orthorhombic CaCu2SiSe3Te (Amm2, #38), Cm site ordering, fraction of unlike pairs = 41%; rMS-RPBEl (remark: doubtful: it includes the strain energy of another functional's geometry); energy relative to the Cm order with 54% unlike pairs: 3.540 meV/atom